According to LDA against the same mixture, KVO$_3$·H$_2$O [Pna2$_1$] (compare: mixture) has an energy in LDA above the mixture of its competing phases of 17 meV per atom.
At the r2SCAN+rVV10 level, half-Heusler TiRhSb shows a net magnetic moment of 0.0 μB per atom.